## DyWB4 (Pbam), at 600 K
r2SCAN meta-GGA results
lattice contribution to the thermal conductivity parallel to a: 14 W/(m·K)
lattice thermal conductivity along the b axis: 13 W/(m·K)
κ_L,c: 18 W/(m·K)

## Al5As2PSe3 (Pmm2), at 600 K
r2SCAN meta-GGA results
lattice component of thermal conductivity (κ_l): 6.3 W/(m·K)
isotopically pure lattice thermal conductivity: 6.4 W/(m·K)
lattice thermal conductivity at a grain size of 100 nm: 3.9 W/(m·K)
lattice thermal diffusivity α_L: 3.7 mm²/s
C_V: 1.70 MJ/(m³ K)
anharmonic linewidth/frequency (heat-capacity-weighted, %): 1.4

## hexagonal OSb2Sr2Zn2 (P63/mmc), temp. 300 K
r2SCAN meta-GGA results
lattice contribution to the thermal conductivity parallel to a: 3.9 W/(m·K)
lattice thermal conductivity along the b axis: 3.9 W/(m·K)
κ_L,c: 2.8 W/(m·K)

## tetragonal ordered Sr0.5Ca0.5O (I41/amd), temp. 300 K
r2SCAN meta-GGA results
lattice contribution to the thermal conductivity parallel to a: 7.3 W/(m·K)
lattice thermal conductivity along the b axis: 7.3 W/(m·K)
κ_L,c: 7.2 W/(m·K)

## monoclinic B2BaSe4 (Cc), temp. 600 K
r2SCAN+rVV10 results
lattice contribution to the thermal conductivity parallel to a: 0.45 W/(m·K)
lattice thermal conductivity along the b axis: 0.38 W/(m·K)
κ_L,c: 0.82 W/(m·K)

## orthorhombic AsCa2PZn (Cmc21), temp. 300 K
r2SCAN meta-GGA results
lattice contribution to the thermal conductivity parallel to a: 4.2 W/(m·K)
lattice thermal conductivity along the b axis: 1.8 W/(m·K)
κ_L,c: 2.8 W/(m·K)

## monoclinic CsOPaS2 (P21/m), temp. 300 K
r2SCAN+rVV10 results
lattice component of thermal conductivity (κ_l): 1.1 W/(m·K)
isotopically pure lattice thermal conductivity: 1.1 W/(m·K)
lattice thermal conductivity at a grain size of 100 nm: 0.93 W/(m·K)
lattice thermal diffusivity α_L: 0.85 mm²/s
C_V: 1.27 MJ/(m³ K)
anharmonic linewidth/frequency (heat-capacity-weighted, %): 3.9

## rhombohedral Cr3GaTe8Zn2 (R-3m), temp. 600 K
r2SCAN+rVV10 results
lattice component of thermal conductivity (κ_l): 2.6 W/(m·K)
isotopically pure lattice thermal conductivity: 2.6 W/(m·K)
lattice thermal conductivity at a grain size of 100 nm: 1.5 W/(m·K)
lattice thermal diffusivity α_L: 1.7 mm²/s
C_V: 1.55 MJ/(m³ K)
anharmonic linewidth/frequency (heat-capacity-weighted, %): 2.9

## Ba2CuTaO6 (Fm-3m), at 600 K
r2SCAN meta-GGA results
lattice component of thermal conductivity (κ_l): 3.8 W/(m·K)
isotopically pure lattice thermal conductivity: 3.8 W/(m·K)
lattice thermal conductivity at a grain size of 100 nm: 3.0 W/(m·K)
lattice thermal diffusivity α_L: 1.3 mm²/s
C_V: 3.00 MJ/(m³ K)
anharmonic linewidth/frequency (heat-capacity-weighted, %): 4.0

## monoclinic MnO5Ti2 (C2/c), temp. 600 K
r2SCAN+U results
lattice contribution to the thermal conductivity parallel to a: 3.4 W/(m·K)
lattice thermal conductivity along the b axis: 2.9 W/(m·K)
κ_L,c: 3.5 W/(m·K)

## orthorhombic Ca3IrN3 (Cmcm), temp. 300 K
r2SCAN meta-GGA results
lattice component of thermal conductivity (κ_l): 5.9 W/(m·K)
isotopically pure lattice thermal conductivity: 5.9 W/(m·K)
lattice thermal conductivity at a grain size of 100 nm: 3.7 W/(m·K)
lattice thermal diffusivity α_L: 2.7 mm²/s
C_V: 2.21 MJ/(m³ K)
anharmonic linewidth/frequency (heat-capacity-weighted, %): 1.6

## trigonal O6RuSrV (P3), temp. 600 K
r2SCAN meta-GGA results
lattice contribution to the thermal conductivity parallel to a: 2.8 W/(m·K)
lattice thermal conductivity along the b axis: 2.8 W/(m·K)
κ_L,c: 1.6 W/(m·K)